1. InSO3H (space group P-1): vdW-DF-cx effective mass of electrons 0.92 mₑ
2. monoclinic Rb2Zn2OS2 (space group No. 12), neutral interstitial oxygen, 28-atom cell, chemical potentials of the pure elements: r2SCAN+rVV10 ΔE_f -0.6 eV
3. monoclinic Si6CGe5 (space group No. 6), tin-for-germanium substitution (site 2 of 5), on 1 of 20 sublattice sites: GFN1-xTB (tight binding) density of states within about 0.4 eV of the Fermi energy 0.119 states/eV per atom
4. trigonal Co2Si3 (space group No. 164): GGA-PBEsol density of states within about 0.2 eV of the Fermi energy 0.307 states/eV per atom
5. rhombohedral Ba2PbB6O12 (space group No. 148), neutral vacant oxygen site (next to 1 B), 42 atoms/cell: r²SCAN calculated largest gap near E_F 2.844 eV, calculated gap between the highest occupied and lowest unoccupied levels 2.844 eV
6. Ni2InGa2, (10-10) film, ~11 Å thick, indexed on the ordered crystal's axes, outermost Ga replaced by Al: r²SCAN density of states within about 0.2 eV of the Fermi energy 0.443 states/eV per atom
7. fluorite-type PtSn2 (space group Fm-3m), Au substituting for Pt, 1 in 8: GGA-PBEsol substitutional energy 1.1 eV
8. tetragonal Zr5Mo (space group No. 123): DFT-LDA density of states within about 0.4 eV of the Fermi energy 1.520 states/eV per atom